Computed values

According to RPBE//r2SCAN+rVV10, the reaction O-SiMe(NMe2)2* + H2O → O-SiMe(NMe2)(OH)* + HNMe2 (co-reactant's ligand exchange; following O-H* + SiMe(NMe2)3 → O-SiMe(NMe2)2* + HNMe2; the grafted Si is bonded to one O of the surface) on α-cristobalite SiO2(101) with 4.9 single silanols per nm² (1.63 nm² cell) (remark: r2SCAN+rVV10 missed its lab check on barriers; a higher saddle may lie on the way) has a reaction barrier with respect to the adsorbed initial state of 1.08 eV, an ETS relative to the separated reactants of 0.75 eV and a reverse barrier from an intermediate of 0.12 eV. At the HSE06 level, C-site Br (BrC) in 3C-SiC (charge +1) (remark: from a small supercell, whose images affect the defect strongly) shows a bromine–silicon distance for the 4 closest silicon neighbors of 2.36 Å and a stretching force constant between bromine and each of its 4 nearest silicon atoms of 4.1 eV/Å². According to RPBE, zinc cluster containing 6 atoms, supported on rhodium(111) (lowest form found, unreacted with the surface) (remark: the same calculation in r2SCAN+rVV10 missed its lab check; a larger cell may hold a lower, longer shape) has a cluster binding energy per atom vs. separated adatoms on the surface (positive = bound) of 0.10 eV, a reaction energy for cluster(N) → cluster(N−1) + isolated adatom, all adsorbed of 0.25 eV, a formation energy per atom relative to the bulk metal of -0.60 eV, a mean adsorption energy per atom relative to free atoms (positive = exothermic) of 1.34 eV, a reaction energy for dissociation into adsorbed fragments of 4 and 2 atoms of 0.37 eV and a reaction energy for dissociation into adsorbed fragments of 3 and 3 atoms of 0.31 eV. At the PBEsol + defect scattering theory level, a Cl interstitial (Clᵢ) in AuAl₂ (Fm-3m) (having pushed one Au off its site) (remark: not checked against measurements; less reliable, as a host atom has left its site; spin-orbit coupling would change it) shows a specific residual resistivity (dilute limit) of 19.2 μΩ cm per at.%. According to LAK with a full core hole on r2SCAN geometries, an O atom (neighbours Ga at 1.92 Å (which has 4 O), Ga at 1.93 Å (6 O), In at 2.23 Å (4 O), In at 2.62 Å (7 O); 2.34 Å from the defect) at an O vacancy (charge 0; the missing O was bonded to 2 In and 1 Ga; nearest metals In at 1.5 Å, In at 1.8 Å, Ga at 1.9 Å, Ga at 3.5 Å and In at 3.6 Å) in amorphous In-Ga-O with In:Ga = 2:1 (1 eV broadening, energy scale calibrated to ZnO's measured peak) (remark: such values missed their lab check; a learned potential made the glass) has an O K-edge onset energy (σ = 0.25 Mb) of 531.77 eV, a spectral centroid Ec of the oxygen K-edge absorption in the range 528 to 548 eV of 538.66 eV, a photon energy of the 1st of 3 absorption maxima at the oxygen K edge of 534.1 eV, an O K-edge photoabsorption peak location (no. 2 of 3) of 538.8 eV and an O K-edge photoabsorption peak location (no. 3 of 3) of 544.5 eV. At the r2SCAN level, O vacancy near the amorphous SiO₂/amorphous InGaZnO₄ interface (model 2) (3.2 Å into the amorphous InGaZnO4 from interface 1) (remark: one site in one model; one charge is only metastable; the defect moves or rebonds away from this site; an unsure charge correction; a lower structure may be missing; the same calculation in HSE06 missed its lab check) shows a defect level (+2/+1) above EV of a-InGaZnO₄ of 3.34 eV. According to LDA, NaCl-type CaO with 1 Sr substituted for Ca per 16 formula units (stress-free, space group Im-3m, pseudocubic axes a ≤ b ≤ c) (remark: not checked against measurements) has an a-axis length of 4.731 Å, a b-axis length of 4.731 Å, a c-axis length of 4.731 Å and a volume per f.u. of 26.48 Å^3. At the optB88-vdW//rev-vdW-DF2 level, the hfac (hexafluoroacetylacetonate) H-loss step Ir(hfac)(CO)₂* → Ir(CF₃C(O)CC(CF₃)O)(CO)₂* + H* on Ir(211) precovered with 4.4 Al per nm² (1.82 nm² cell, hfac: hexafluoroacetylacetonate) (remark: the same calculation in rev-vdW-DF2 missed its lab check on clean surfaces' barriers; the barrier may be too high, as the path starts above the reactants' lowest state; the clean surface's value is doubtful) shows an ETS(covered) − ETS(clean), both relative to the gas phase of -1.57 eV. At the LAK on r2SCAN geometries level, tin-doped P6₃mc InN with 1.39% substitution on the indium sublattice (4.5×10²⁰ dopant atoms/cm³) (periodic array of neutral dopants, at the undoped r2SCAN lattice, no spin-orbit coupling) (remark: not checked against measurements) shows a band velocity renormalization v/v_undoped at the Fermi surface (corrected for Brillouin-zone folding) of 1, a spectral weight of the unfolded band at the Fermi surface of 99 %, a Sn-projected weight of the band at EF of 0.7 % and a host band weight on the substitution site before doping (at the Fermi surface) of 0.6 %. According to r2SCAN+rVV10, rock salt AlN with As on 2.08% of the anion sites (stress-free, Al48N47As cell) has a Bader charge of Al (average) of 2.54 e, a Bader charge of N (average) of -2.54 e and a Bader charge of As (average) of -2.45 e. At the ωB97M-V/SMD//B3LYP-D4 level, the aqueous oxidation of the Si-Si bond of Si(NH2)3-SiH3 (a cluster model of silicon-rich nitride) by peracetic acid (3 further explicit waters, etchant at 1 mol/L, multistep oxidation) (remark: this method missed its lab check) shows a ΔG(separated reactants → reactant complex) at 25 °C of 16.0 kJ mol⁻¹, a Gibbs free energy of the first transition state (Si-O bond formation) relative to the separated reactants at 25 °C of 35.8 kJ mol⁻¹, a Gibbs free energy of the intermediate (adduct) relative to the separated reactants at 25 °C of -19.3 kJ mol⁻¹, a TS2 Gibbs energy relative to the reactant asymptote, 2 Si-O bonds forming, Si-Si breaking and O-O breaking, 25 °C of 4.0 kJ mol⁻¹ and a Gibbs energy ΔG of the post-reactive complex relative to the reactants at infinite separation (25 °C) of -605.1 kJ mol⁻¹. According to r2SCAN+rVV10, the band of the bend of CH bonded to two C and Ru (mixed with the bend of CH bonded to two C and two Ru; the 2nd highest in wavenumber of 6 such; one mode per cell) at the reacting site before the step C5H5* → C5H4* + H* (earlier: Cp is adsorbed alone) on uncovered (0001) face of ruthenium (1.0 nm² cell) has a proportion of the band due to the named motion of 75 %.